Within optB86b-vdW on r²SCAN geometries, Co migration by the vacancy mechanism in RuAl (Pm-3m) (on Al's site, paired with a vacancy of Al) (remark: the same calculation in r2SCAN missed its lab check; an upper bound; the vacancy wasn't relaxed in its final electronic state) is found to have an E$_a$ for diffusion at constant c$_v$ of 2.95 eV.